chalcopyrite CuInTe2, (110) face, 6.7 Å thick
functional: r²SCAN
electron affinity χ: 4.35 eV